Computed values

Task: estimate the DFT-HSE06 result for trigonal CdTiSnSe4Br2 (P3m1).
Answer: computed minimum direct band gap 1.00 eV